First-principles data

According to HSE, amorphous Sb10As9Si5S76 (remark: a learned potential made the glass; the network and its density may be an artifact of the potential) has a theoretical energy gap excluding band tails of 2.833 eV.

At the HSE level, triclinic TlSrFe2Br8 (space group P1) shows a theoretical direct band gap of 1.54 eV and a theoretical electronic band gap Eg with SOC included of 1.52 eV.

According to r2SCAN with HSE06 band edges, germanium-site antimony (Sb_Ge) in orthorhombic ordered MgSn0.5Ge0.5N2 (space group Pmn2_1) (chemical potentials set by the host's decomposition products) has a defect formation energy E^f for a mid-gap Fermi level of 0.22 eV.

At the r2SCAN with HSE06 band edges level, magnesium-site chromium (Cr_Mg) in tetragonal BaMgAsF (space group P4/nmm) (at the chemical potential limit most favorable to the defect) shows a formation energy E_f of the defect with charge +3 for a Fermi level at the top of the valence band of -0.09 eV.

At the r2SCAN with spin–orbit coupling level, tetragonal Co4PtGa5 (space group P4/mmm) shows a Pt orbital magnetic moment (spin quantization axis along c) of 0.015 μ_B.

According to r²SCAN, tetragonal Y5Ni2Pt (space group I4/mcm) has a Vzz at the Pt nucleus of -13.8 ×10²¹ V/m² and an asymmetry parameter η of the Pt EFG tensor of 0.00.

According to r2SCAN with spin–orbit coupling, n-type carriers in hexagonal ordered W0.25Mo0.75Se2 (space group P-6m2) (remark: The undoped crystal's own electrons and holes change the coefficient by 10 μV/K or more up to 10¹⁸ per cm³ at 900 K, and the second set's often at heavier doping and lower temperature too. Those values hang on the gap, and on giving electrons and holes the same relaxation time. r2SCAN usually makes a gap too narrow) has a peak relaxation-time-normalized power factor at 300 K of 19 ×10¹⁰ W/(m K² s), a peak relaxation-time-normalized power factor at 600 K of 49 ×10¹⁰ W/(m K² s) and a peak relaxation-time-normalized power factor at 900 K of 70 ×10¹⁰ W/(m K² s).

At the r2SCAN with spin–orbit coupling level, cubic Sr2MgIrO6 (space group Fm-3m) shows an Ir orbital magnetic moment (spin quantization axis along c) of -0.029 μ_B, an O orbital magnetic moment (spin quantization axis along c) of 0.011 μ_B, a m_orb(Ir) for M ∥ a of -0.023 μ_B and a m_orb(O) for M ∥ a of 0.010 μ_B.

According to rVV10, tetragonal LaAuSb2 (space group P4/nmm) has a second-order elastic constant C11 of 99.9 GPa, a second-order elastic constant C12 of 45.8 GPa, a second-order elastic constant C13 of 51.2 GPa and a second-order elastic constant C33 of 78.3 GPa.

At the r2SCAN with HSE06 band edges level, tantalum-site tungsten (W_Ta) in 1:2 ordered perovskite Ba3MgTa2O9 (remark: further charges may be stable) shows an E(+/0) - E_VBM of 3.89 eV, an E_CBM - E(+/0) of 0.96 eV, an E(0/-) - E_VBM of 4.27 eV, an E_CBM - E(0/-) of 0.59 eV, an E(-/2-) - E_VBM of 4.56 eV and an E_CBM - E(-/2-) of 0.29 eV.

At the r2SCAN with spin–orbit coupling level, rhombohedral Cu2MnCr3Se8 (space group R-3m) shows a Mn orbital magnetic moment (spin quantization axis along c) of 0.022 μ_B, a Cr orbital magnetic moment (spin quantization axis along c) of -0.004 μ_B, a m_orb(Mn) for M ∥ a of 0.024 μ_B and a m_orb(Cr) for M ∥ a of -0.006 μ_B.

At the r2SCAN and HSE06 level, thiospinel Lu2FeS4 shows a static dielectric constant of 14.0.